Computed values

Within transition-state theory on rev-vdW-DF2//r²SCAN+rVV10 (no better than guessing on published processes), the initial uptake of trichloro(cyclopentadienyl)hafnium with no inhibitor on bare TiN(100) versus amorphous SiO2 with 4.1 OH per nm² (precursor at 10 Pa) (remark: this method missed its lab check on sticking probabilities; first steps on ideal surfaces, not a film's selectivity; one patch of a glass that a learned potential made; the limits are for a further step that takes 1 s or no time; the slab has a lower form; this approach missed its lab check on selectivity; uptake on SiO2 may be too low; uptake on TiN(100) may be too high) is found to have a lower limit of log10(uptake rate on TiN(100) / uptake rate on SiO₂) at 350 °C of 1.1 and an upper limit of lg(R_TiN(100)/R_SiO₂) at T = 350 °C of 3.6.